| crystal | case | method | remark | result |
|---|---|---|---|---|
| amorphous Si3N4, surface groups: 4.3 NH2/nm² + 4.3 NH/nm² | reaction N-H* + Ru(tmm)(CO)3 → N-Ru(CO)3(tmm·H)* (Ru(tmm)(CO)3 = tricarbonyl(trimethylenemethane)ruthenium) at a full inhibitor layer of pivalic acid (bound by tBuCOOH + NH2* → C5H9O2* + NH3; 3.4 per nm²), less one molecule per cell,, at a gas pressure of 10 Pa, in a 1.16 nm² simulation cell | transition-state theory on r2SCAN+rVV10 | not checked against measurements; from a constrained structure, not a true saddle; its edge-sharing tetrahedra may be unusually reactive; one patch of a glass that a learned potential made; the slab has a lower form; with estimated vibrations | log10 of the prefactor of the reaction from the adsorbed state in s⁻¹ at 250 °C 13.2; log10 of the rate constant from the adsorbed state in s⁻¹ at 250 °C -7.2 |
| amorphous HfO2 surface bearing 6.7 OH groups per nm² | reaction MoO2Cl2 → MoO2Cl* + Cl* at a full inhibitor layer of ethanol (bound by EtOH + OH* → C2H5O* + H2O; 5.9 per nm²), at a gas pressure of 10 Pa, in a 1.19 nm² simulation cell | transition-state theory on r2SCAN+rVV10 | not checked against measurements; one patch of a glass that a learned potential made; with estimated vibrations | log10 of the prefactor of the reaction from the adsorbed state in s⁻¹ at 400 °C 11.7; log10 of the rate constant from the adsorbed state in s⁻¹ at 400 °C 4.9 |
| amorphous Al2O3 with 7.2 OH per nm² | reaction BuPO3H2 → O2P(OH)Bu* + H* (by O-H scission; BuPO3H2 = butylphosphonic acid), 1.11 nm² cell, gas at 10 Pa | transition-state theory on r2SCAN+rVV10 | this method missed its lab check on sticking probabilities; one patch of a glass that a learned potential made; other bonds change too; the slab has a lower form; with estimated vibrations | log10 of the prefactor of the reaction from the adsorbed state in s⁻¹ at 250 °C 15.2; log10 of the rate constant from the adsorbed state in s⁻¹ at 250 °C 7.1 |
| pristine Ru(0001) | reaction [C5H7O2]* + HfCp2Cl2 → Cl* + [C5H7O2]Hf(C5H5)2Cl* (HfCp2Cl2 = dichlorobis(cyclopentadienyl)hafnium) at a full inhibitor layer of acetylacetone (enol) (bound by Hacac → C5H7O2* + ½ H2; 2.5 per nm²), less one molecule per cell,, at a gas pressure of 10 Pa, in a 1.57 nm² simulation cell | transition-state theory on r2SCAN+rVV10 | not checked against measurements; with estimated vibrations | log10 of the prefactor of the reaction from the adsorbed state in s⁻¹ at 250 °C 13.1; log10 of the rate constant from the adsorbed state in s⁻¹ at 250 °C 6.7 |